Simulation summary

## Cs<sub>3</sub>BP<sub>2</sub> (C2/c, No. 15)
hybrid DFT (HSE06) results
theoretical electronic band gap: 2.4 eV

## Hf4VS8Se2 (Cm)
HISS results
net spin moment: 0.1 μB per atom

## Ba<sub>5</sub>Bi<sub>3</sub>O (Fmmm, No. 69), neutral O vacancy defect (Vac<sub>O</sub>), periodic cell with 36 atoms
vdW-DF2 results
electronic density of states near the Fermi level (within about 0.4 eV): 0.258 states/eV per atom

## Mg<sub>5</sub>Rh<sub>6</sub>Bi, (010)-oriented film, roughly 13 Å in thickness, a {110} face of the cubic parent, outermost magnesium substituted with zinc
hybrid DFT (HSE06) results
electron work function: 4.6 eV

## Pt<sub>5</sub>S<sub>4</sub>Se<sub>5</sub>Te (P3m1, No. 156), neutral Pt vacancy defect (Vac<sub>Pt</sub>) (site 4 of 5), periodic cell with 45 atoms
SOGGA results
electronic density of states near the Fermi level (within about 0.4 eV): 0.331 states/eV per atom

## Ca8Sb5Te (I-4), neutral Sb vacancy (site 1 of 2), 28-atom cell, from the pure elements
PET-OMat-S (machine-learned potential) results
energy of formation: 1.6 eV

## Mn<sub>2</sub>FePdCo<sub>2</sub> (P4mm, No. 99)
DFT-PBEsol results
average volume per atom: 12 Å^3/atom

## CaPbTi<sub>2</sub>O<sub>6</sub> (Amm2, No. 38)
OFR2 results
theoretical width of the largest electronic gap close to E<sub>F</sub>: 2.395 eV
theoretical energy gap between occupied and unoccupied states: 2.395 eV

## RbLiH<sub>2</sub>Br<sub>3</sub>Cl (P1, No. 1)
DFT-PBEsol results
m<sub>e</sub>*: 0.39 m_e

## HfTiS4 (Imma)
DFT-PBEsol results
Debye temperature derived from elastic moduli: 306.3 K

## Ta<sub>2</sub>MoW<sub>2</sub>CrN<sub>6</sub> (C2/m, No. 12)
PET-OMat-S (machine-learned potential) results
ΔH<sub>f</sub>: -0.6 eV per atom

## Cd<sub>3</sub>ZnS<sub>4</sub> (R3m, No. 160), neutral native Zn interstitial (Zn<sub>i</sub>), 32-atom host supercell, chemical potentials taken from the elemental phases
DFT (LDA) results
remark: doubtful: it includes the strain energy of another functional's geometry
energy of formation: 2.2 eV